Calculated properties

Task: estimate the isotropic Eliashberg theory in r2SCAN result for NbLiB₄ [P6/mmm] (spin-orbit: if heavy).
Answer: isotropic Eliashberg T_c 0.0 K

Task: estimate the HSE06 result for Ga₃Hg₂Cu₃Ge₄Te₁₆ [P4̄].
Answer: formation energy per atom -0.2 eV atom⁻¹

Q: What does r2SCAN give for Gd₃Si₂B₂ [Immm]?
A: The bulk elastic modulus is 103 GPa.

Task: estimate the r2SCAN result for SnCu₆O₃(011̄2) [R3̄] (remark: perhaps lowered by a distortion).
Answer: surface energy 1.1 J m-2

Q: What does PBEsol give for Ru₄Sn₆ThTe₆ [R3̄]?
A: The density is 8.67 g cm⁻³ and the energy relative to the most stable decomposition products is 61 meV atom⁻¹.

Q: What does r2SCAN+rVV10 give for ZnCdSe₂ [I4̄2d]?
A: The net spin moment is 0.0 μB/atom.

Task: estimate the AMSET without the carriers' screening of phonons (r2SCAN's bands fitted to HSE06's, with spin-orbit coupling) result for In₂AsP [P4̄m2].
Answer: polar optical phonon (POP) fraction of intrinsic electron scattering at 600 K 95 %, best-to-worst-axis S²σ ratio at 600 K from AMSET, at the electron concentration that maximizes the best-axis S²σ 1.0, n-type PF_max at 600 K (AMSET, best axis) 8.9 μW/(cm K²), electrical conductivity σ calculated with AMSET for 10¹⁹ cm⁻³ electron doping at 600 K 958 S/cm and AMSET-calculated mobility at 600 K for an electron concentration of 10¹⁹ cm⁻³ 598 cm² V⁻¹ s⁻¹

Task: estimate the r2SCAN+rVV10 result for SnSe [P63/mmc].
Answer: elastic shear modulus 22 GPa and elastic modulus 57 GPa
Measurements on SnSe (Pnma) find a shear modulus of 9.7 GPa (ultrasonic pulse echo). Measurements on SnSe (α, Pnma) find a Young's modulus of 39 GPa.

Q: What does r2SCAN give for FeB-type ZrSi?
A: The net spin moment is 0.0 μB/atom.

Task: estimate the r2SCAN+rVV10 result for rhombohedral TiBaO₃ [R3m].
Answer: density 6.03 g cm⁻³, energy relative to the most stable decomposition products -49 meV atom⁻¹ and atomisation energy per atom 6.63 eV atom⁻¹
In experiments on TiBaO3 (phase not stated), the density is 5.9873 g/cm³ (powder, X-ray density, calcined at 900 C, X-ray diffraction).

Q: What does Boltzmann equation in r2SCAN give for BeZnTe₂ [I4̄2d] (temperature: 300)?
A: The mean κ_lat at T = 300 K obtained by solving the phonon Boltzmann equation with r2SCAN force constants is 15.92 W/m·K, the lattice thermal conductivity along the least conductive direction at 300 K (r2SCAN) is 15.1 W/m·K, the lattice thermal conductivity anisotropy ratio κ_max/κ_min at 300 K (BTE, r2SCAN) is 1.08, the average phonon broadening relative to mode frequency at 300 K from the BTE with the r2SCAN functional is 0.52 % and the proportion of κ_L due to wave-like phonon tunnelling at 300 K (Boltzmann equation, r2SCAN) is 0.92 %.

Task: estimate the r2SCAN+rVV10 result for Cu2TiTe3 [Pmmn].
Answer: density 5.99 g cm⁻³ and atomisation energy per atom 3.88 eV atom⁻¹

Q: What does r2SCAN give for ScRu3B [Pm-3m]?
A: The density is 8.66 g cm⁻³, the energy relative to the most stable decomposition products is 166 meV atom⁻¹, the atomisation energy per atom is 6.15 eV atom⁻¹ and the N(E_F) is 1.36 per eV per atom.

Q: What does Boltzmann transport with scattering in proportion to the density of states (r2SCAN's bands fitted to HSE06's, with spin-orbit coupling) give for HfMoTe2S2 [P-3m1] (temperature: 300, bands: hse06)?
A: The thermopower of the undoped material at 300 K with DOS-proportional scattering is -62 μV K⁻¹.

Task: estimate the r2SCAN with the gap of HSE06, with independent particles result for Ti₄Pd₃CaO₁₂ [Im3̄].
Answer: thin-film extinction coefficient (k) at λ = 193 nm 1.77 and optical constant n of the film at a wavelength of 193 nm 2.39

Q: What does HSE06 give for MgPt3O6 [Cmmm]?
A: The calculated E_g (direct) is 1.41 eV, the density is 10.60 g cm⁻³ and the energy relative to the most stable decomposition products is -50 meV atom⁻¹.

Q: What does r2SCAN give for BeCaSi [P6₃/mmc]?
A: The net spin moment is 0.0 μB/atom.

Task: estimate the r2SCAN result for GaLiO₂ [P4₁2₁2].
Answer: bulk elastic modulus 93 GPa

Task: estimate the r2SCAN result for Zn₂TeS(103) [I4̄2d].
Answer: surface energy 0.5 J m-2

Task: estimate the PBEsol, from the optical spectrum result for Y3N2S [P-3m1] (wavelength: 555, thickness: 200).
Answer: free-carrier plasma energy 3.96 eV

Task: estimate the r2SCAN+rVV10 result for Ga₂MgTe₂Se₂ [R3̄m].
Answer: calculated E_g (direct) 1.68 eV

Task: estimate the r2SCAN+rVV10 result for the (10-12) surface of Bi2PTe3I3 [P31m] (remark: perhaps lowered by a distortion).
Answer: surface energy 0.3 J m-2

Task: estimate the RPBE against the same mixture result for Ag₄SrSb₂ [R3̄m] (compare: mixture).
Answer: RPBE energy relative to the mixture of competing phases 9 meV atom⁻¹

Q: What does r2SCAN+rVV10 give for AlZnBiSe₄(210) [P4/nnc] (remark: may be polar)?
A: The surface energy is 0.5 J m-2.

Q: What does r2SCAN give for TaW [Cmmm]?
A: The elastic shear modulus is 85 GPa and the elastic modulus is 229 GPa.

Task: estimate the r2SCAN+D4 result for HfS₂ [P6₃/mmc].
Answer: volume 23 Å3/atom

Task: estimate the r2SCAN result for Ga₂CaO₄ [P2₁/c].
Answer: density 4.44 g cm⁻³, energy relative to the most stable decomposition products 7 meV atom⁻¹ and atomisation energy per atom 5.18 eV atom⁻¹

Task: estimate the PBEsol result for Zr₃HfMg₂N₆ [C2/m] (wavelength: 555, thickness: 200).
Answer: color coordinate a* 0.00, b* value -27, chroma √(a*² + b*²) 27, solar absorptivity of a planar surface 52 %, daylight transmittance at a film thickness of 200 nm 13 % and bandwidth of hyperbolic dispersion 0.00 eV

Task: estimate the r2SCAN result for Sc2NiOs3 [R-3m].
Answer: bulk elastic modulus 225 GPa

Q: What does r2SCAN give for WO3 [C2]?
A: The density is 6.76 g cm⁻³, the energy relative to the most stable decomposition products is 11 meV atom⁻¹ and the atomisation energy per atom is 6.43 eV atom⁻¹.
In experiments on WO3 (P21/c), the cohesive energy is 2439.8 kJ/mol (atomisation enthalpy at 298 K). In experiments on WO3 (monoclinic, P21/c), the density is 7.2 g/cm³.

Q: What does HSE06 give for Be5Se4S [I-4]?
A: The calculated band gap E_g is 3.5 eV.

Task: estimate the HSE06 result for Mg₂Si₅N₈ [Cc].
Answer: lattice contribution to the thermal conductivity at 300 K, maximum over all directions (Boltzmann transport, HSE06) 13.75 W/m·K